Computed values

GGA-PBEsol gives defect chalcopyrite Ga2Se4Zn a lattice constant a of 5.505 Å, a lattice constant c of 10.87 Å, a density of 5.252 g/cm³, a mean distance to the nearest neighbour of 2.427 Å, a shortest distance from Se to its first shell of neighbours of 2.422 Å and a longest distance from Se to its first shell of neighbours of 2.453 Å. When it is measured, a = 5.496, c = 10.99 Å (defect chalcopyrite, 298 K, structure uncertain) and the density is 5.21 g/cm³ (defect chalcopyrite, structure uncertain).